1. 4H-silicon carbide, Ge-vacancy pair (GeSi–VC), on the hexagonal site of Si and the quasi-cubic site of C, magnetic moment 0 μB at charge 0 and 1 μB at charge -1, metastable configuration at charge -1: r2SCAN (remark: such values missed their lab check) Franck–Condon relaxation energy in charge state 0 after a vertical transition from charge state -1 0.53 eV, dimensionless Huang–Rhys coupling constant S for the defect relaxing in charge state 0 from its charge -1 geometry 14, ħω_eff, charge state q = 0, along the 0/-1 configuration coordinate 33 meV, Franck–Condon relaxation energy in charge state -1 after a vertical transition from charge state 0 0.49 eV, dimensionless Huang–Rhys coupling constant S for the defect relaxing in charge state -1 from its charge 0 geometry 13, ħω_eff, charge state q = -1, along the 0/-1 configuration coordinate 32 meV
2. c-silicon, Ge-Cu pair (Ge_Si–Cu_i), net magnetization 0 μB (q = +1), 1 μB (q = 0): r2SCAN (remark: depends on the cell's size; such values missed their lab check) Franck–Condon relaxation energy in charge state +1 after a vertical transition from charge state 0 0.01 eV, dimensionless Huang–Rhys coupling constant S for the defect relaxing in charge state +1 from its charge 0 geometry 0.25, ħω_eff, charge state q = +1, along the +1/0 configuration coordinate 33 meV, Franck–Condon relaxation energy in charge state 0 after a vertical transition from charge state +1 0.01 eV, dimensionless Huang–Rhys coupling constant S for the defect relaxing in charge state 0 from its charge +1 geometry 0.24, ħω_eff, charge state q = 0, along the +1/0 configuration coordinate 33 meV
3. beta-Si3N4 in P63/m, O on N's site next to interstitial H, on the N site with 3 Si neighbours at a mean 1.73 Å, net spin 0 μB at charge +2 and 1 μB at charge +1: HISS (remark: one charge is never the lowest (negative U); the pair isn't bound at some charges; from an extrapolated curve; such values missed their lab check) Franck–Condon relaxation energy in charge state +1 after a vertical transition from charge state +2 2.39 eV, dimensionless Huang–Rhys coupling constant S for the defect relaxing in charge state +1 from its charge +2 geometry 53
4. α-quartz silica in P3_221, no. 154, C-H pair (C_Si–H_i), M_tot = 1 μ_B at q = 0, M_tot = 0 μ_B at q = -1, metastable state at q = 0: DD-r2SCAN (remark: one charge is never the lowest (negative U); such values missed their lab check) Franck–Condon relaxation energy in charge state 0 after a vertical transition from charge state -1 2.53 eV, dimensionless Huang–Rhys coupling constant S for the defect relaxing in charge state 0 from its charge -1 geometry 19, ħω_eff, charge state q = 0, along the 0/-1 configuration coordinate 131 meV, Franck–Condon relaxation energy in charge state -1 after a vertical transition from charge state 0 3.28 eV, dimensionless Huang–Rhys coupling constant S for the defect relaxing in charge state -1 from its charge 0 geometry 30, ħω_eff, charge state q = -1, along the 0/-1 configuration coordinate 107 meV
5. monoclinic zirconia in P2_1/c, no. 14, Ga substituting for Zr (GaZr), M_tot = 2 μ_B at q = +1, M_tot = 1 μ_B at q = 0, metastable state at q = 0: HISS (remark: the same atoms are lower as another defect; from an extrapolated curve; such values missed their lab check) Franck–Condon relaxation energy in charge state +1 after a vertical transition from charge state 0 1.58 eV, dimensionless Huang–Rhys coupling constant S for the defect relaxing in charge state +1 from its charge 0 geometry 50